First-principles data

Al2IrMg (Cmcm, orthorhombic), Mössbauer signal from 193Ir nuclei; r²SCAN; Ir Mössbauer isomer shift with respect to iridium metal: 1.28 mm/s
B2 IrLu, Mössbauer signal from 193Ir nuclei; r²SCAN; Ir Mössbauer isomer shift with respect to iridium metal: 1.02 mm/s; Ir quadrupole splitting: 0.00 mm/s
Ga2IrNi3 (P2/m, monoclinic), Mössbauer signal from 193Ir nuclei; r²SCAN; Ir Mössbauer isomer shift with respect to iridium metal: 0.19 mm/s
Ir4Er5Si10 (P4/mbm, tetragonal), Mössbauer signal from 193Ir nuclei; r²SCAN; Ir Mössbauer isomer shift with respect to iridium metal: 0.56 mm/s
InZnIrCa (Cmc21, orthorhombic), Mössbauer signal from 193Ir nuclei; r²SCAN; Ir Mössbauer isomer shift with respect to iridium metal: 0.62 mm/s
IrRhSr2N2 (Pmmm, orthorhombic), Mössbauer signal from 193Ir nuclei; r²SCAN; Ir Mössbauer isomer shift with respect to iridium metal: 1.92 mm/s
Ga2IrLa2 (C2/m, monoclinic), Mössbauer signal from 193Ir nuclei; r²SCAN; Ir Mössbauer isomer shift with respect to iridium metal: 1.14 mm/s
IrTa3Zr2 (P63/mmc, hexagonal), Mössbauer signal from 193Ir nuclei; r²SCAN; Ir Mössbauer isomer shift with respect to iridium metal: 1.92 mm/s
Ir2CoV (P4/mmm, tetragonal), Mössbauer signal from 193Ir nuclei; r²SCAN; Ir Mössbauer isomer shift with respect to iridium metal: 1.13 mm/s
Al5Pd4Ir (P4/mmm, tetragonal), Mössbauer signal from 193Ir nuclei; r²SCAN; Ir Mössbauer isomer shift with respect to iridium metal: -0.40 mm/s
IrNi15Co4 (P4/mmm, tetragonal), Mössbauer signal from 193Ir nuclei; r²SCAN; Ir Mössbauer isomer shift with respect to iridium metal: 0.66 mm/s
IrRb2CsF6 (Pmmn, orthorhombic), Mössbauer signal from 193Ir nuclei; r²SCAN; Ir Mössbauer isomer shift with respect to iridium metal: -3.02 mm/s
IrZr2Ge2 (C2/m, monoclinic), Mössbauer signal from 193Ir nuclei; r²SCAN; Ir Mössbauer isomer shift with respect to iridium metal: 0.69 mm/s
Ga7IrLa2 (P-4m2, tetragonal), Mössbauer signal from 193Ir nuclei; r²SCAN; Ir Mössbauer isomer shift with respect to iridium metal: -0.19 mm/s
IrPdSr3O6 (C2/c, monoclinic), Mössbauer signal from 193Ir nuclei; r²SCAN; Ir Mössbauer isomer shift with respect to iridium metal: -0.83 mm/s
SnIn2PdIr2Y3 (Amm2, orthorhombic), Mössbauer signal from 193Ir nuclei; r²SCAN; Ir Mössbauer isomer shift with respect to iridium metal: 1.07 mm/s
Cu2Ir (C2/m, monoclinic), Mössbauer signal from 193Ir nuclei; r²SCAN; Ir Mössbauer isomer shift with respect to iridium metal: 0.45 mm/s
Ca2MgIr3 (P63/mmc), 193Ir Mössbauer spectrum; r²SCAN; Ir Mössbauer isomer shift with respect to iridium metal: 1.17 mm/s
PdIr2Mg3Y3 (P-62m, hexagonal), Mössbauer signal from 193Ir nuclei; r²SCAN; Ir Mössbauer isomer shift with respect to iridium metal: 2.16 mm/s
ZnIrFe (Imm2, orthorhombic), Mössbauer signal from 193Ir nuclei; r²SCAN; Ir Mössbauer isomer shift with respect to iridium metal: 0.04 mm/s
In3Ir2TiZr2 (Amm2, orthorhombic), Mössbauer signal from 193Ir nuclei; r²SCAN; Ir Mössbauer isomer shift with respect to iridium metal: 1.50 mm/s
IrLa3Ca (P21, monoclinic), Mössbauer signal from 193Ir nuclei; r²SCAN; Ir Mössbauer isomer shift with respect to iridium metal: 2.99 mm/s
ScIrGe (P4/nmm), 193Ir Mössbauer spectrum; r²SCAN; Ir Mössbauer isomer shift with respect to iridium metal: -0.17 mm/s
RuIr3 (Pm-3m), 193Ir Mössbauer spectrum; r²SCAN; Ir Mössbauer isomer shift with respect to iridium metal: 0.42 mm/s